LDA run on Ge₃Bi₂Te₆ (Cm) finished: density of states within about 0.4 eV of the Fermi energy = 0.212 states/eV per atom